Calculated properties

1. WHfZnO6 (Pbcn, #60): r2SCANh mean atomic volume 11.4 Å3/atom
2. Ga2Fe2Te5 (C2, #5): r2SCAN+rVV10 mean atomic volume 28.4 Å3/atom
3. MnMoSi (Pnma, #62): DFT-r2SCAN mean atomic volume 13.6 Å3/atom
4. TaMg (P4/nmm, #129): DFT-r2SCAN mean atomic volume 20.4 Å3/atom